Calculated properties

Q: What does hybrid DFT (HSE06) give for an Al atom (bonded to 3 O at 1.79 to 1.93 Å; 1.7 Å from the defect's centre; 2.5 Å into the amorphous Al2O3 from the interface) at an O vacancy (charge 0; 1.9 Å into the amorphous Al2O3 from the interface) in a stack of amorphous Al2O3 on β-Ga2O3(-201) (remark: one small model of the interface; the glass has partly ordered)?
A: The net charge on Al from ground-state IAO population analysis is 0.97 e.

Q: What does hybrid DFT (HSE06) give for an Al atom (bonded to 4 O at 1.75 to 1.78 Å; 2.2 Å from the defect's centre; 4.4 Å into the amorphous Al2O3 from the interface at the Ga face (0001) of Al0.25Ga0.75N) at interstitial H (charge +1; 4.9 Å into the amorphous Al2O3 from the interface at the N face (000-1) of Al0.25Ga0.75N) in a stack of Al2O3 on Al0.25Ga0.75N(0001) (remark: one small model of the interface; the glass has partly ordered)?
A: The net charge on Al from ground-state IAO population analysis is 1.37 e.